With DFT (PBEsol), we obtain for a (100)-oriented HfPt2Cu surface (I4/mmm) (7.9-Å-thick slab) a work function of 4.69 eV. With HSEsol, we obtain for a (10-10)-oriented TiNi2Si6 surface (P-3m1) (12.8-Å-thick slab) a work function of 4.96 eV. Calculations on the (101) surface of TaRh (P4/mmm) (4.6 Å film) with HSE06 hybrid DFT yield a work function of 4.58 eV. Calculations on a (101)-oriented Ti5Fe4Ga surface (P4/mmm) (8.6-Å-thick slab) with DFT (PBEsol) yield a work function of 3.99 eV. With DFT (PBEsol), we obtain for a (100)-oriented VRuNiGa surface (I-4m2) (7.6-Å-thick slab) a work function of 4.77 eV. Calculations on the (110) surface of AgSnSb (F-43m) (4.8 Å film) with DFT (PBEsol) yield a work function of 4.44 eV. Calculations on a (10-10)-oriented Ca3IrAl3Si2 surface (P-62m) (17.8-Å-thick slab) with r2SCAN meta-GGA yield a work function of 2.86 eV. Calculations on the (110) surface of SrB6 (Pm-3m) (5.9 Å film) with PBEsol+D3(BJ) (remark: doubtful) yield a work function of 4.83 eV. Experimentally, SrB6 (Pm-3m) has a work function of 2.67 eV (thermionic emitter). Calculations on a (001)-oriented Sc5Rh6Ga surface (Immm) (20.0-Å-thick slab) with r2SCAN meta-GGA yield a work function of 4.04 eV. With rev-vdW-DF2, we obtain for a (110) film of HfTiNbSn (~12 Å thick, outermost Sn replaced by Al) a work function of 4.61 eV. Calculations on a (100)-oriented ZrNbGa surface (I4/mmm) (3.8-Å-thick slab) with DFT (PBEsol) yield a work function of 3.85 eV. With vdW-DF3-opt2, we obtain for a (11-20)-oriented Ba2PtCu surface (R3m) (8.9-Å-thick slab) a work function of 2.86 eV. Calculations on the (010) surface of Au2CuSn3 (Cmcm) (11.2 Å film) with DFT (PBEsol) (remark: doubtful) yield a work function of 4.33 eV. Calculations on a (110)-oriented BaPdZnSb2 surface (P4/nmm) (7.1-Å-thick slab) with vdW-DF2 yield a work function of 3.62 eV. Calculations on a (11-20) film of SrAu2Ga2Sn (with a thickness of about 9 Å) with DFT (PBEsol) yield a work function of 3.84 eV. With vdW-DF3-opt2, we obtain for a (10-10)-oriented Sr3AuIn3Ge2 surface (P-62m) (19.6-Å-thick slab) a work function of 3.04 eV. Calculations on a (101) film of Ti3Ir2Pt (~11 Å thick ({301} of the parent tetragonal lattice), outermost Ir replaced by Ni) with r2SCAN meta-GGA yield a work function of 4.17 eV. With HISS, we obtain for a (100)-oriented Ta5Pt surface (C2/m) (19.3-Å-thick slab) a work function of 4.21 eV. Calculations on the (100) surface of Fe2Al (I4/mmm) (7.2 Å film) with rMS-RPBEl yield a work function of 3.77 eV. Calculations on a (100)-oriented HfZr5N5 surface (C2/m) (9.6-Å-thick slab) with DFT (PBEsol) yield a work function of 2.99 eV. Calculations on a sheet of MoReS3Se (Cm) (2L) with r²SCAN+D3(BJ) (remark: doubtful) yield a work function of 4.27 eV. With rev-vdW-DF2, we obtain for a (100)-oriented Zr2AlSi2 surface (Immm) (7.7-Å-thick slab) a work function of 4.39 eV. Calculations on a (110)-oriented Pd2In surface (C2/m) (14.7-Å-thick slab) with BLYP yield a work function of 3.92 eV. With DFT (PBEsol), we obtain for a (11-20)-oriented HfTiAsP surface (P-3m1) (5.4-Å-thick slab) a work function of 4.25 eV. Calculations on a (11-20)-oriented HfZrN2 surface (P63/mmc) (4.8-Å-thick slab) with r2SCAN meta-GGA yield a work function of 3.31 eV. Calculations on the (110) surface of K3Sb2 (C2/c) (19.3 Å film) with HSE06 hybrid DFT yield a work function of 2.07 eV. Calculations on a (100) film of YNiSiN (approximately 7 Å thick, indexed in the ordered unit cell, with Fe on the outermost Ni sites) with DFT-LDA yield a work function of 3.60 eV. With DFT-LDA, we obtain for a (100)-oriented SrHfPt surface (P4/nmm) (7.0-Å-thick slab) a work function of 2.55 eV. Calculations on a (11-20)-oriented YAu2In surface (P63/mmc) (9.4-Å-thick slab) with DFT-LDA yield a work function of 4.10 eV. Calculations on a (001) film of YMnGe (about 14 Å thick (on the ordered crystal's own axes), with La for the outermost Y) with r2SCAN meta-GGA (remark: doubtful) yield a work function of 2.83 eV. With r2SCAN meta-GGA, we obtain for a (11-20)-oriented Ti2V2C3N surface (R-3m) (7.4-Å-thick slab) a work function of 3.83 eV. With DFT (PBEsol), we obtain for a (110)-oriented YAlSi surface (I41md) (5.7-Å-thick slab) a work function of 3.92 eV.